Within a mean-field microkinetic model on rev-vdW-DF2 (worse than guessing on published processes), thermal ALD of NiAl on Al/Ni-terminated NiAl(110) from NiCp(NO), then Al(CH3)3, then H2 (doses: 10 Pa for 2 s then 100 Pa for 10 s then 100 Pa for 10 s, with 5 s purges) (remark: this model missed its lab check; the model has no sink for the precursor's carbon, so any that stays limits growth; saturation is unsure, as dense layers rebuild the surface; no growth of NiAl, with solid AlN favoured; that may be false, as this functional puts deposition too far uphill) is found to have a net growth per cycle (GPC) of Al at 100 °C of 0.00 atoms/nm² and a net growth per cycle (GPC) of Ni at 100 °C of 0.00 atoms/nm².
thermal ALD of TiAl on Al-terminated γ-TiAl(110) from TiCpCl3, then AlH3(N(CH3)3) (doses: 10 Pa for 2 s then 100 Pa for 10 s, with 5 s purges) was studied in a mean-field microkinetic model on rev-vdW-DF2 (worse than guessing on published processes) (remark: this model missed its lab check; the model has no sink for the precursor's carbon, so any that stays limits growth; no growth of TiAl, with solid TiC favoured; that may be false, as this functional puts deposition too far uphill; not yet steady), where its net growth per cycle (GPC) of Al at 100 °C equals 0.0097 atoms/nm² and its net growth per cycle (GPC) of Ti at 100 °C equals 0.00 atoms/nm².